First-principles data

Hf₂TiN₃ (P3̄m1, trigonal), -1.5% biaxial strain parallel to (0001) | WC | average DOS within approximately ±0.2 eV of the Fermi level: 0.329 states/eV per atom